First-principles data

crystal & case & theory & remark & result \\
\hline
(100) silicon with a 2×1 dimer reconstruction and every dimer atom singly Cl-terminated & etch step Cl(g) → Cl (on the site's own Si), with the surface's Ge-Si parted (the first reaction of Cl• near the Si-Si back bond of (*Ge)(*Si)SiCl2; once the site has reacted with 1 Cl2; Ge in place of one of the site's Si neighbours), simulation cell of 1.18 nm² & r2SCAN+rVV10 & includes the strain of a crowded layer; so low a frequency is only rough & lower limit for the imaginary reaction-coordinate frequency of the activated complex 44 cm^-1 \\
α-cristobalite SiO2(101) with 4.9 single silanols per nm² & reaction In-O-H* + SiMe3(NMe2) → In-O-SiMe3* + HNMe2 (next cycle's ligand exchange; following O-H* + InMe3 → O-InMe2* + CH4 and then O-InMe2* + H2O → O-InMe(OH)* + CH4 and then O-InMe(OH)* + H2O → O-In(OH)2* + CH4; the grafted In is bonded to one O and one OH of the surface), 1.63 nm² cell & r2SCAN+rVV10 & the saddle covers only a later part of the step; the starting surface has a lower form; so low a frequency is only rough & lower limit for the imaginary reaction-coordinate frequency of the activated complex 136 cm^-1 \\
otherwise clean Si(001)-2×1 with a top layer of Ge & reaction AsH* → As* + H* (decomposition of an adsorbed fragment; the group's H moves to a surface Ge atom that is two bonds from its site) bridging the two atoms of one dimer (Ge and Ge), in-plane supercell area of 2.36 nm² & r2SCAN+rVV10 & - & lower limit for the imaginary reaction-coordinate frequency of the activated complex 532 cm^-1 \\
bare Cu(111) & reaction Cl* + SiH3* → SiH3Cl (ligand's removal by a reducing agent's fragment; following SiH3Cl → SiH3* + Cl*; the grafted Si is bonded to three Cu of the surface), 0.88 nm² cell & r2SCAN+rVV10 & - & lower bound on the size of the imaginary frequency along the reaction coordinate at the TS 210 cm^-1 \\
β-Si3N4(0001) with 6.0 NH2 and 6.0 NH per nm² & reaction Al-N-H* + BCl3 → Al-N-BCl2* + HCl (next cycle's ligand exchange; following N-H* + AlMe3 → N-AlMe2* + CH4 and then N-AlMe2* + NH3 → N-AlMe(NH2)* + CH4 and then N-AlMe(NH2)* + NH3 → N-Al(NH2)2* + CH4; the grafted Al is bonded to one N and two NH2 of the surface), 1.50 nm² cell & r2SCAN+rVV10 & so low a frequency is only rough & lower limit for the imaginary reaction-coordinate frequency of the activated complex 159 cm^-1 \\
bare α-Al2O3(0001) & reaction Ta(NtBu)(NEt2)3 → Ta(NtBu)(NEt2)2* + NEt2* (dissociative adsorption), in-plane supercell area of 1.37 nm² & r2SCAN+rVV10 & so low a frequency is only rough & lower limit for the imaginary reaction-coordinate frequency of the activated complex 46 cm^-1 \\
clean GaP(001)-2×4 with mixed dimers & reaction Sb(CH3)3(g) → Sb(CH3)2* + CH3* (dissociative adsorption; Sb(CH3)2 goes to the P atom and CH3 to the Ga atom) at the two atoms of one dimer (bare Ga and bare P), 2.36 nm² cell & r2SCAN+rVV10 & so low a frequency is only rough & lower limit for the imaginary reaction-coordinate frequency of the activated complex 172 cm^-1 \\